VOF3 [P21/c], sheet, 1 layer by r2SCAN+D3(BJ) -> E_vac − E_VBM 10.25 eV
SrCuSb [P63/mmc], (11-20) surface, 4.5 Å film by DFT (PBEsol) -> E_vac − E_VBM 3.89 eV